Computed values

Crystal  Space group  Method  Mean atoms-in-molecules (AIM) basin volume for Pd [Å3]  Mean atoms-in-molecules (AIM) basin volume for Pt [Å3]  Mean atoms-in-molecules (AIM) basin volume for Cu [Å3]
Cu5Pt2Pd  I4/mmm  r2SCAN  15.2  17.4  10.7